Computed values

Crystal & Case & Method & Shortest Bi-I distance [Å] \\
\hline
gaseous BiI3⁺ & doublet, rearranged, cation of: bismuth triiodide & ωB97X-D3(BJ) & 2.672 \\